## TaVSi2Sb2 (space group P4mm)
GGA-PBEsol results
bulk modulus B: 146 GPa